## C16H16N2O4Zn (space group P2/c)
r²SCAN+rVV10 results
bulk modulus −V(∂P/∂V): 9.1 GPa

## barium hexafluorostannate (BaSnF6) (space group R-3)
r2SCAN results
mean Bader basin volume V_Bader of Ba: 23.2 Å3
mean Bader basin volume V_Bader of Sn: 9.2 Å3
mean Bader basin volume V_Bader of F: 14.1 Å3

## Au4Sr2GeSb3 (space group P-4m2)
r²SCAN+rVV10 results
mean Bader basin volume V_Bader of Sr: 20.0 Å3
mean Bader basin volume V_Bader of Au: 26.1 Å3
mean Bader basin volume V_Bader of Ge: 21.4 Å3
mean Bader basin volume V_Bader of Sb: 26.0 Å3

## Mn4MoNb (space group F-43m)
r2SCAN results
unscreened plasma frequency: 1.69 eV
rms electron group velocity at EF: 1.12 ×10⁵ m/s
electrical resistivity times electron MFP: 21.1 ×10⁻¹⁶ Ω m²

## Sn2IrNiMg2Li2 (space group P-4m2)
r2SCAN results
mean atomic volume: 15.8 Å^3/atom

## Cu12Sc (space group I4/mmm)
r2SCAN results
unscreened plasma frequency: 5.36 eV
rms electron group velocity at EF: 5.90 ×10⁵ m/s
electrical resistivity times electron MFP: 11.0 ×10⁻¹⁶ Ω m²
smallest principal plasma frequency: 4.49 eV
maximum plasma energy ħω_p: 5.75 eV
ρλ along the most favorable axis: 9.95 ×10⁻¹⁶ Ω m²

## K2Ga2As3 (space group P21/c)
r²SCAN+rVV10 results
E above hull: 0.0 meV per atom
E_coh: 3.04 eV atom⁻¹
D_calc: 4.10 g/cm3

## Er2SiBr2 (space group P-3m1)
r²SCAN+rVV10 shifted to the HSE06 gap results
ordinary refractive index at 589 nm: 1.85
n (E ∥ c, λ = 589 nm): 3.12